lanthanum scandium oxide (La5ScO9) (Cm) by r2SCAN meta-GGA (remark: doubtful: the cell and its end members may not have kept one structure) => ΔE_mix vs. C2/m Sc2O3 and C2/m La2O3 37.87 meV per atom
lanthanum scandium oxide (La4Sc2O9) (Cm) by rev-vdW-DF2 (remark: doubtful: it includes the strain energy of another functional's geometry) => ΔE_mix vs. C2/m Sc2O3 and C2/m La2O3 72.69 meV per atom
lanthanum scandium oxide (LaSc5O9) (Cm) by r2SCAN meta-GGA (remark: doubtful: the cell and its end members may not have kept one structure) => ΔE_mix vs. C2/m Sc2O3 and C2/m La2O3 53.81 meV per atom